First-principles data

Calculations on CaZrIr2 in #123 with PBEsol yield an elastic constant C44 of 61.38 GPa, a Drude plasma energy (mean over directions) of 5.189 eV, a Drude plasma energy (in the basal plane) of 4.888 eV, a Drude plasma energy (along c) of 5.744 eV, a resistivity times mean free path, ρλ (mean over directions) of 14.49 10⁻¹⁶ Ω m² and a resistivity times mean free path, ρλ (in the basal plane) of 16.92 10⁻¹⁶ Ω m².
Calculations on Ti6NbMoC4 in R3m with SevenNet-l3i5 (machine-learned potential) yield an elastic constant C44 of 68.60 GPa, a Poisson's ratio (Hill average) of 0.311, a longitudinal speed of sound in a polycrystal of 6.771 km/s, a transverse speed of sound in a polycrystal of 3.544 km/s and an elastic Debye temperature of 499.2 K.
With MACE-MPA-0 (machine-learned potential), we obtain for NbNiSi in P-62m an elastic constant C44 of 149.7 GPa, a Poisson's ratio (Hill average) of 0.305, a longitudinal speed of sound in a polycrystal of 6.781 km/s, a transverse speed of sound in a polycrystal of 3.593 km/s and an elastic Debye temperature of 500.3 K.
Calculations on Ni2AuSn in #225 with r2SCAN yield an elastic constant C44 of 70.79 GPa and a Poisson's ratio (Hill average) of 0.419.
Calculations on ordered GaAs0.25Sb0.75 in #115 with PBEsol yield an elastic constant C44 of 38.75 GPa, a Poisson's ratio (Hill average) of 0.261, a Vickers hardness (empirical estimate) of 4.634 GPa, a longitudinal speed of sound in a polycrystal of 4.149 km/s, a transverse speed of sound in a polycrystal of 2.359 km/s and an elastic Debye temperature of 260.0 K.
With Stillinger-Weber (force field), we obtain for HgZn3STe3 in #156 an elastic constant C44 of 20.36 GPa, a Poisson's ratio (Hill average) of 0.345, a longitudinal speed of sound in a polycrystal of 3.865 km/s, a transverse speed of sound in a polycrystal of 1.881 km/s and an elastic Debye temperature of 209.5 K.
Calculations on TiNbIn2 in P4/mmm with PET-OMAD-S (machine-learned potential) yield an elastic constant C44 of 92.34 GPa and a Poisson's ratio (Hill average) of 0.298.
With AM05, we obtain for LiZrPtIn in #216 an elastic constant C44 of 100.1 GPa, a Poisson's ratio (Hill average) of 0.271, a longitudinal speed of sound in a polycrystal of 4.801 km/s, a transverse speed of sound in a polycrystal of 2.691 km/s and an elastic Debye temperature of 346.9 K.
With MACE-MPA-0 (machine-learned potential), we obtain for LaZnN in #131 an elastic constant C44 of 30.85 GPa, a Poisson's ratio (Hill average) of 0.315, a longitudinal speed of sound in a polycrystal of 4.346 km/s, a transverse speed of sound in a polycrystal of 2.258 km/s and an elastic Debye temperature of 288.0 K.
With MACE-MPA-0 (machine-learned potential), we obtain for NbAuIn2 in #123 an elastic constant C44 of 65.77 GPa, a Poisson's ratio (Hill average) of 0.336, a longitudinal speed of sound in a polycrystal of 3.909 km/s, a transverse speed of sound in a polycrystal of 1.942 km/s and an elastic Debye temperature of 240.6 K.
Calculations on Cd2Zn2S3Se in R3m with PET-OMat-S+D3(BJ) (machine-learned potential) yield an elastic constant C44 of 17.95 GPa, a Poisson's ratio (Hill average) of 0.345, a longitudinal speed of sound in a polycrystal of 4.368 km/s, a transverse speed of sound in a polycrystal of 2.126 km/s and an elastic Debye temperature of 249.8 K.
Calculations on FrScSe2 in #194 with PET-MAD-S 1.6 (machine-learned potential) yield an elastic constant C44 of 17.98 GPa, a Poisson's ratio (Hill average) of 0.260, a longitudinal speed of sound in a polycrystal of 3.461 km/s, a transverse speed of sound in a polycrystal of 1.970 km/s and an elastic Debye temperature of 208.9 K.